First-principles data

In experiments on GaP (F-43m), a = 5.451 Å (cubic, 300 K) and the density is 4.13 g/cm³ (zincblende, 300 K). At the DFT-PBEsol level, GaP shows a length of lattice vector a of 5.437 Å, a mass density of 4.161 g/cm^3, a mean nearest-neighbor separation of 2.354 Å and a mean P–neighbor distance (4 nearest neighbors) of 2.354 Å.
According to DFT (LDA), molybdenum-site niobium in monoclinic MnMoO4 [P2/c] (1 in 4) (remark: not the ground state) has a length of lattice vector a of 4.446 Å, a b of 5.415 Å, a c-axis lattice parameter of 4.797 Å, an average nearest-neighbor distance at the 6-coordinate dopant site of 1.981 Å and a ΔV_atom/V_atom of 1.041 %.